Computed values

Calculations on In<sub>5</sub>ScN<sub>6</sub> (Cm) with PET-MAD-S 1.6 (machine-learned potential) yield a Hill-averaged shear modulus G<sub>H</sub> of 53.18 GPa and a Young's modulus E in the Hill approximation of 141.2 GPa.